DFT results

Within optB88-vdW//rev-vdW-DF2, the reaction cyclo[C(C(C)(CH2))CHCC(C)CHCH]* → CH2C(C)C(CHC)CHCHCC* on Ru(10-11) (remark: the same calculation in rev-vdW-DF2 missed its lab check) is found to have an activation energy (E_a) relative to the adsorbed reactant state of 0.53 eV. Within RPBE//rev-vdW-DF2, the formation of surface-bound Al(N(CH₃)₂) and N(CH₃)₂ fragments from adsorbed Al(N(CH₃)₂)2 on the (110) face of RhAl terminated by aluminum and rhodium is found to have an activation energy (E_a) relative to the adsorbed reactant state of 0.62 eV.